DFT results

With r2SCAN+rVV10, we obtain for a-Si0.46Mg0.25Al0.23B0.06O0.98N0.42 (remark: a learned potential made the glass) a volumetric mass density of 2.782 g/cc, an E-modulus of 120 GPa, an average cation coordination of 4.23, an average bond length of 1.812 Å and a ΔE_form of -2.38 eV per atom.